{"compound": "SiBCN glass (H atomic fraction 8%, model stoichiometry Si28B24N54C8H10)", "system": "reaction Si-C + H2O → Si-OH + H-C of one molecule with one Si-C bond, at one 1.9 Å bond picked as typical, with the attacked Si bonded to 2 N and 2 C, and the leaving C to 2 B and 2 Si at angles of 95°, 115° and 130° to the bond", "method": "r2SCAN+rVV10", "remark": "this method missed its lab check on reaction energies; the glass is a bond-switching model; other bonds change too; this glass's gap and easiest reactions may be those of defects; the attacked bond doesn't fully break", "free energy of reaction (each gas at 1 bar, 25 °C) [eV]": 2.16, "free energy of reaction (each gas at 1 bar, 400 °C) [eV]": 2.81, "free energy of reaction (each gas at 1 bar, 900 °C) [eV]": 3.66}
{"compound": "MgPd5P", "space_group": "P4/mmm", "system": "r2SCAN structure", "method": "HSE06 + Boltzmann transport with a constant mean free path", "remark": "the same calculation in r2SCAN missed its lab check; the mean Hall coefficient's sign depends on the scattering that is assumed", "ordinary weak-field Hall coefficient at 295 K (negative if electron-like) (field along a) [×10⁻¹⁰ m³/C]": 5.16, "ordinary weak-field Hall coefficient at 295 K (negative if electron-like) (field along c) [×10⁻¹⁰ m³/C]": 0.198, "ordinary weak-field Hall coefficient at 295 K (negative if electron-like) (averaged over directions) [×10⁻¹⁰ m³/C]": 3.50}
{"compound": "an O vacancy in a stack of amorphous SiO2 between TiN(001) electrodes with 1.7 more O per nm²", "system": "3.8 Å from the electrode's outer plane at interface 2, in the amorphous SiO2, at a site bonded to 2 Si, 8.6×10¹³ per cm²", "method": "DFT (r2SCAN)", "remark": "one site in one model", "number of Bader electrons that the electrode gains from the defect": 0.03, "shortest distance across the vacancy, Si-Si [Å]": 2.36}
{"compound": "In-Ga-Zn oxide (amorphous, 2:1:1 metal atomic ratio)", "system": "O atom (bonded to 3 In; to 4 In without the defect; 2.24 Å from the defect) at an O vacancy (charge 0; the missing O was bonded to 3 In and 1 Ga; nearest metals In at 1.5 Å, In at 1.9 Å, Ga at 2.4 Å, In at 2.8 Å and Zn at 3.2 Å)", "method": "HSE06 on r2SCAN geometries", "remark": "such values missed their lab check; a learned potential made the glass; includes a lasting rearrangement of the glass", "quadrupole coupling C_Q of ¹⁷O [MHz]": 4.36}